DFT results

| crystal | symmetry | case | method | result |
|---|---|---|---|---|
| H6IrRb3 | Fm-3m | at 3 GPa | r2SCAN meta-GGA | median photon energy of the optical transitions 8.036 eV |
| Cu2Ge | P-62m | - | r2SCAN meta-GGA | V/N 13.9 Å^3/atom |